Computed values

| Crystal | Symmetry | Method | Result |
|---|---|---|---|
| Ti6AgBi | Amm2, no. 38 | r2SCAN | field gradient Vzz (Ag) 2.60 ×10²¹ V/m²; field gradient's asymmetry (Ag) 0.39; field gradient Vzz (Bi) 8.93 ×10²¹ V/m²; field gradient's asymmetry (Bi) 0.56; quadrupole coupling size (Bi) 91.2 MHz; highest NQR line (Bi) 14.8 MHz |
| Ba3YMnS6 | R-3c, no. 167 | r²SCAN+rVV10 | field gradient Vzz (Mn) -0.53 ×10²¹ V/m²; field gradient's asymmetry (Mn) 0.00; quadrupole coupling size (Mn) 4.23 MHz; highest NQR line (Mn) 1.27 MHz; field gradient Vzz (S) 5.66 ×10²¹ V/m²; field gradient's asymmetry (S) 0.14 |
| Zr2Zn | I4/mcm | r2SCAN | field gradient Vzz (Zr) 7.45 ×10²¹ V/m²; field gradient's asymmetry (Zr) 0.84; quadrupole coupling size (Zr) 31.7 MHz; highest NQR line (Zr) 8.60 MHz; field gradient Vzz (Zn) 4.32 ×10²¹ V/m²; field gradient's asymmetry (Zn) 0.00 |
| Y2ScRhAl3Si2 | Amm2, no. 38 | r2SCAN | field gradient Vzz (Rh) 2.74 ×10²¹ V/m²; field gradient's asymmetry (Rh) 0.83; field gradient Vzz (Si) -2.92 ×10²¹ V/m²; field gradient's asymmetry (Si) 0.39 |
| CaMnTi(PO4)3 | Cc | r²SCAN+U | field gradient Vzz (Ca) -5.17 ×10²¹ V/m²; field gradient's asymmetry (Ca) 0.14; quadrupole coupling size (Ca) 5.10 MHz; highest NQR line (Ca) 1.09 MHz; field gradient Vzz (Mn) 6.57 ×10²¹ V/m²; field gradient's asymmetry (Mn) 0.97 |
| SmPd2Si | Pnma, no. 62 | r2SCAN | field gradient Vzz (Pd) -7.16 ×10²¹ V/m²; field gradient's asymmetry (Pd) 0.76; quadrupole coupling size (Pd) 114 MHz; highest NQR line (Pd) 31.4 MHz; field gradient Vzz (Si) 1.89 ×10²¹ V/m²; field gradient's asymmetry (Si) 0.90 |
| allabogdanite (Fe2P) | Pnma | r2SCAN | field gradient Vzz (P) 3.39 ×10²¹ V/m²; field gradient's asymmetry (P) 0.85 |
| Ti2InGa | P4/mmm, no. 123 | r2SCAN | field gradient Vzz (Ti) 3.51 ×10²¹ V/m²; field gradient's asymmetry (Ti) 0.33; quadrupole coupling size (Ti) 20.9 MHz; highest NQR line (Ti) 4.44 MHz; field gradient Vzz (In) -14.5 ×10²¹ V/m²; field gradient's asymmetry (In) 0.00 |
| InHfS2 | R-3m, no. 166 | r2SCAN | field gradient Vzz (In) 11.1 ×10²¹ V/m²; field gradient's asymmetry (In) 0.00; quadrupole coupling size (In) 207 MHz; highest NQR line (In) 34.5 MHz; field gradient Vzz (Hf) -5.78 ×10²¹ V/m²; field gradient's asymmetry (Hf) 0.00 |
| Sc4RuAl3 | P4/mmm | r2SCAN | field gradient Vzz (Ru) 0.85 ×10²¹ V/m²; field gradient's asymmetry (Ru) 0.00; quadrupole coupling size (Ru) 9.40 MHz; highest NQR line (Ru) 2.82 MHz |
| C5H8O5Zn | P21/c, no. 14 | r²SCAN+rVV10 | field gradient Vzz (Zn) 2.92 ×10²¹ V/m²; field gradient's asymmetry (Zn) 0.91; quadrupole coupling size (Zn) 8.62 MHz; highest NQR line (Zn) 2.31 MHz |
| Ba6TeSe4 | Cmcm, no. 63 | r²SCAN+rVV10 | field gradient Vzz (Te) 7.51 ×10²¹ V/m²; field gradient's asymmetry (Te) 0.63 |
| Tl3Pu3HfS8 | R-3m, no. 166 | r²SCAN+rVV10 | field gradient Vzz (Tl) -7.62 ×10²¹ V/m²; field gradient's asymmetry (Tl) 0.19; field gradient Vzz (Hf) 1.60 ×10²¹ V/m²; field gradient's asymmetry (Hf) 0.00; quadrupole coupling size (Hf) 130 MHz; highest NQR line (Hf) 27.9 MHz |
| LaSc4Si4 | P212121 | r2SCAN | field gradient Vzz (La) 8.67 ×10²¹ V/m²; field gradient's asymmetry (La) 0.11; quadrupole coupling size (La) 43.2 MHz; highest NQR line (La) 9.24 MHz |
| Y2AgZn5 | Cmcm | r2SCAN | field gradient Vzz (Ag) 9.63 ×10²¹ V/m²; field gradient's asymmetry (Ag) 0.26 |
| La2Ru3Si | R-3m | r2SCAN | field gradient Vzz (La) 11.7 ×10²¹ V/m²; field gradient's asymmetry (La) 0.00; quadrupole coupling size (La) 58.4 MHz; highest NQR line (La) 12.5 MHz; field gradient Vzz (Ru) -10.4 ×10²¹ V/m²; field gradient's asymmetry (Ru) 0.77 |
| MgGaCrO4 | P4122, no. 91 | r²SCAN+U | field gradient Vzz (Mg) 0.079 ×10²¹ V/m²; field gradient's asymmetry (Mg) 0.75; quadrupole coupling size (Mg) 0.380 MHz; highest NQR line (Mg) 0.105 MHz; field gradient Vzz (Ga) -2.04 ×10²¹ V/m²; field gradient's asymmetry (Ga) 0.01 |
| HfNiB3 | Cmcm, no. 63 | r2SCAN | field gradient Vzz (Hf) -8.23 ×10²¹ V/m²; field gradient's asymmetry (Hf) 0.44; quadrupole coupling size (Hf) 671 MHz; highest NQR line (Hf) 141 MHz; field gradient Vzz (Ni) 1.72 ×10²¹ V/m²; field gradient's asymmetry (Ni) 0.72 |
| Rb2AgCdF6 | I4/mmm, no. 139 | r2SCAN | field gradient Vzz (Rb) 0.96 ×10²¹ V/m²; field gradient's asymmetry (Rb) 0.00; quadrupole coupling size (Rb) 3.12 MHz; highest NQR line (Rb) 1.56 MHz; field gradient Vzz (Ag) -19.2 ×10²¹ V/m²; field gradient's asymmetry (Ag) 0.00 |
| Na3UV2S6 | C2/m, no. 12 | r2SCAN | field gradient Vzz (V) -0.42 ×10²¹ V/m²; field gradient's asymmetry (V) 0.05; quadrupole coupling size (V) 0.523 MHz; highest NQR line (V) 0.112 MHz |
| Hf2CrIn | P4/mmm, no. 123 | r2SCAN | field gradient Vzz (Hf) 6.46 ×10²¹ V/m²; field gradient's asymmetry (Hf) 0.00; quadrupole coupling size (Hf) 526 MHz; highest NQR line (Hf) 113 MHz; field gradient Vzz (Cr) 5.41 ×10²¹ V/m²; field gradient's asymmetry (Cr) 0.00 |
| BaCd2(PO4)2 | R-3, no. 148 | r2SCAN | field gradient Vzz (P) -3.07 ×10²¹ V/m²; field gradient's asymmetry (P) 0.00 |
| CoRu3As8 | P2/m, no. 10 | r2SCAN | field gradient Vzz (Co) -0.99 ×10²¹ V/m²; field gradient's asymmetry (Co) 0.21; quadrupole coupling size (Co) 10.0 MHz; highest NQR line (Co) 2.14 MHz |
| Ni3PtN | Pm-3m, no. 221 | r2SCAN | field gradient Vzz (Ni) 2.24 ×10²¹ V/m²; field gradient's asymmetry (Ni) 0.00; quadrupole coupling size (Ni) 8.76 MHz; highest NQR line (Ni) 4.38 MHz; field gradient Vzz (Pt) 0.00 ×10²¹ V/m²; field gradient Vzz (N) 0.00 ×10²¹ V/m² |